First-principles data

Task: estimate the PBEsol result for cubic AlTa (space group Pm-3m, #221).
Answer: ΔHf 0.09 eV/atom
Experimentally, AlTa (phase not stated) has a formation enthalpy of -19.2 kcal/mol (298 K).

Task: estimate the LDA result for tetragonal Ga2PSb (space group P-4m2, #115).
Answer: ΔHf -0.20 eV/atom

Task: estimate the LDA result for Ag2InGa (space group P4/mmm).
Answer: ΔHf 0.03 eV/atom

Task: estimate the LDA result for tetragonal Al2InPAs2 (space group I-4m2, #119).
Answer: ΔHf -0.42 eV/atom

Q: What does r²SCAN give for rhombohedral WMoC2 (space group R-3m, #166)?
A: The ΔHf is 0.18 eV/atom.

Q: What does PBEsol give for tetragonal SnHfC2 (space group P-4m2, #115)?
A: The ΔHf is 0.32 eV/atom.

Task: estimate the PBEsol result for cubic AlRu2Mo (space group Fm-3m, #225).
Answer: ΔHf -0.29 eV/atom

Q: What does r²SCAN give for cubic AlMoWCu (space group F-43m, #216)?
A: The ΔHf is 0.16 eV/atom.

Task: estimate the PET-OMat-S (machine-learned potential) result for tetragonal CuRu2Ti (space group P4/mmm, #123).
Answer: ΔHf -0.18 eV/atom

Q: What does PBEsol give for sulvanite-type copper tantalum telluride?
A: The ΔHf is -0.22 eV/atom.

Task: estimate the PBE result for tetragonal TiHfC2 (space group P4/nmm, #129).
Answer: ΔHf -0.88 eV/atom

Q: What does r²SCAN give for orthorhombic CuIrNb2 (space group Pmm2, #25)?
A: The ΔHf is -0.25 eV/atom.

Q: What does PBEsol give for Nb3ZrN4 (space group P-6m2)?
A: The ΔHf is -1.45 eV/atom.

Q: What does RPBE give for rock-salt titanium monocarbide (space group Fm-3m, #225)?
A: The ΔHf is -0.87 eV/atom.
Experiment gives it a formation enthalpy of -183.7 kJ/mol (298 K).

Task: estimate the PET-OMAD-S (machine-learned potential) result for hexagonal CuAl (space group P63/mmc, #194).
Answer: ΔHf -0.02 eV/atom
When CuAl (η2, C2/m) is measured, the formation enthalpy is -39.9 kJ/mol.

Task: estimate the PBEsol result for RuCoAl2 (space group P4/mmm).
Answer: ΔHf -0.62 eV/atom

Q: What does r²SCAN give for cubic AlRu4Si3 (space group Im-3m, #229) (remark: doubtful: it includes the strain energy of another functional's geometry)?
A: The ΔHf is -0.72 eV/atom.

Q: What does SCAN give for trigonal InAg2Au (space group P3m1, #156) (remark: doubtful: it includes the strain energy of another functional's geometry)?
A: The ΔHf is -0.01 eV/atom.

Task: estimate the MACE-MPA-0 (machine-learned potential) result for tetragonal Ta3W (space group P4/mmm, #123).
Answer: ΔHf -0.05 eV/atom

Task: estimate the RPBE result for trigonal GaBPSb (space group P3m1, #156).
Answer: ΔHf -0.02 eV/atom

Q: What does r²SCAN give for D019 Ti3Sn (space group P63/mmc)?
A: The ΔHf is -0.33 eV/atom.

Q: What does PBE give for tetragonal Al2NbTi (space group I4/mmm, #139)?
A: The ΔHf is -0.38 eV/atom.

Task: estimate the r²SCAN+rVV10 result for tetragonal Cu2LiP2 (space group I4/mmm, #139).
Answer: ΔHf -0.38 eV/atom

Task: estimate the WC result for tetragonal TiRhRuTa (space group P4mm, #99).
Answer: ΔHf -0.57 eV/atom

Q: What does PBEsol give for tetragonal NbHfC2 (space group P4/mmm, #123) (1 + 1 superlattice)?
A: The ΔHf is -0.82 eV/atom.

Q: What does PBEsol give for rhombohedral TiHfC (space group R3m, #160)?
A: The ΔHf is -0.69 eV/atom.

Task: estimate the PBEsol result for cubic AlCuRu (space group F-43m, #216).
Answer: ΔHf 0.25 eV/atom

Task: estimate the PBEsol result for rhombohedral lithium hydrogen difluoride (space group R-3m, #166).
Answer: ΔHf -2.38 eV/atom
Experiment gives LiHF2 (R-3m) a formation enthalpy of -938.05 kJ/mol, or -2.4306 eV/atom.

Task: estimate the PBEsol result for Y3PbS4 (space group Pm-3m).
Answer: ΔHf -1.64 eV/atom

Task: estimate the PBEsol result for In3GaSb4 (space group P-43m).
Answer: ΔHf -0.07 eV/atom

Task: estimate the PBEsol result for KLaO2 (space group R-3m).
Answer: ΔHf -2.73 eV/atom

Task: estimate the SevenNet-l3i5 (machine-learned potential) result for cubic Ag2NaSb (space group Fm-3m, #225).
Answer: ΔHf -0.14 eV/atom